First-principles data

- aqueous-phase conversion of [Ca(C<sub>2</sub>H<sub>3</sub>O<sub>2</sub>)(H<sub>2</sub>O)<sub>6</sub>]⁺ to [Ca(C<sub>2</sub>H<sub>3</sub>O<sub>2</sub>)(OH)(H<sub>2</sub>O)<sub>4</sub>] with release of H<sub>2</sub>O and H⁺, ligand, in any protonation state: acetate: ωB97M-V/SMD//B3LYP-D4 with 12 explicit outer waters (remark: this method missed its lab check; the method's mean absolute error on like measurements is 1.6 log units) dissociation constant (pKa, 25 °C) 13.4, standard Gibbs free energy change for the reaction at 25 °C 76.4 kJ/mol
- dissociation of aqueous [Pd(C<sub>2</sub>O<sub>4</sub>)(H<sub>2</sub>O)<sub>2</sub>] into H⁺ and [Pd(C<sub>2</sub>O<sub>4</sub>)(OH)(H<sub>2</sub>O)]⁻, ligand, in any protonation state: oxalate: DLPNO-CCSD(T)/CBS//B3LYP-D4 plus ωB97M-V/SMD solvation with no outer waters and a literature proton hydration energy (remark: the same calculation in ωB97M-V/SMD missed its lab check; the method's mean absolute error on like measurements is 4.4 log units) dissociation constant (pKa, 25 °C) 6.9
- dissociation of [Co(CH<sub>2</sub>N<sub>5</sub>)<sub>2</sub>(H<sub>2</sub>O)<sub>4</sub>] into [Co(CH<sub>2</sub>N<sub>5</sub>)<sub>2</sub>(OH)(H<sub>2</sub>O)]⁻, H⁺ and 2 H<sub>2</sub>O in water, ligand, in any protonation state: 5-aminotetrazolate: r²SCAN-D4/SMD//B3LYP-D4 with no outer waters and a literature proton hydration energy (remark: the same calculation in ωB97M-V/SMD missed its lab check; the method's mean absolute error on like measurements is 4.0 log units) dissociation constant (pKa, 25 °C) 7.7
- acid dissociation [In(CH<sub>2</sub>N<sub>5</sub>)(CH<sub>3</sub>N<sub>5</sub>)(OH)(H<sub>2</sub>O)<sub>3</sub>]⁺ ⇌ [In(CH<sub>2</sub>N<sub>5</sub>)<sub>2</sub>(OH)(H<sub>2</sub>O)<sub>3</sub>] + H⁺ in water, ligand, in any protonation state: 5-aminotetrazolate: ωB97M-V/C-PCM//B3LYP-D4 with no outer waters and a literature proton hydration energy (remark: the same calculation in ωB97M-V/SMD missed its lab check) dissociation constant (pKa, 25 °C) 2.4
- acid dissociation [Au(C<sub>2</sub>H<sub>7</sub>NO)(H<sub>2</sub>O)]⁺ ⇌ [Au(C<sub>2</sub>H<sub>7</sub>NO)(OH)] + H⁺ in water, ligand, in any protonation state: ethanolamine: DLPNO-CCSD(T)/CBS//B3LYP-D4 plus ωB97M-V/SMD solvation with no outer waters and a literature proton hydration energy (remark: the same calculation in ωB97M-V/SMD missed its lab check; the method's mean absolute error on like measurements is 4.4 log units) dissociation constant (pKa, 25 °C) 4.4
- aqueous-phase conversion of [Fe(C<sub>2</sub>H<sub>7</sub>O<sub>7</sub>P<sub>2</sub>)(H<sub>2</sub>O)<sub>5</sub>]⁺ to [Fe(C<sub>2</sub>H<sub>6</sub>O<sub>7</sub>P<sub>2</sub>)(H<sub>2</sub>O)<sub>4</sub>] with release of H<sub>2</sub>O and H⁺, ligand, in any protonation state: 1-hydroxyethane-1,1-diphosphonate: LC-ωPBE-D3(BJ)/SMD//B3LYP-D4 with no outer waters and a literature proton hydration energy (remark: the same calculation in ωB97M-V/SMD missed its lab check; the method's mean absolute error on like measurements is 4.1 log units) dissociation constant (pKa, 25 °C) -2.1
- acid dissociation [Te(C<sub>6</sub>H<sub>5</sub>O<sub>7</sub>)(OH)<sub>4</sub>]⁻ ⇌ [TeO(C<sub>6</sub>H<sub>5</sub>O<sub>7</sub>)(OH)<sub>3</sub>]²⁻ + H⁺ in aqueous solution, ligand, in any protonation state: citrate: r²SCAN-D4/SMD//B3LYP-D4 with no outer waters and a literature proton hydration energy (remark: the same calculation in ωB97M-V/SMD missed its lab check; the method's mean absolute error on like measurements is 4.0 log units) dissociation constant (pKa, 25 °C) 4.1
- aqueous-phase deprotonation reaction [Ni(NH<sub>2</sub>OH)(H<sub>2</sub>O)<sub>5</sub>]²⁺ → [Ni(NH<sub>2</sub>OH)(OH)(H<sub>2</sub>O)<sub>4</sub>]⁺ + H⁺, ligand, in any protonation state: hydroxylamine: ωB97M-V/SMD//B3LYP-D4 with no outer waters and a literature proton hydration energy (remark: this method missed its lab check; the method's mean absolute error on like measurements is 4.1 log units) dissociation constant (pKa, 25 °C) 5.3, standard Gibbs free energy change for the reaction at 25 °C 30.3 kJ/mol